We ran r2SCAN meta-GGA on cubic scandium antimonide [Fm-3m, cubic] (at the lattice parameters of ScAs) and found that its density of states within about 0.2 eV of the Fermi level is 0.148 states/eV per atom.

We ran WC on rhombohedral Nb₂Zr₂TiN₅ [R-3m, rhombohedral] (at the lattice parameters of Hf₂Zr₂TiN₅) (remark: doubtful: the k-mesh, or the interpolation on it, may be too coarse) and found that its density of states within about 0.2 eV of the Fermi level is 0.384 states/eV per atom.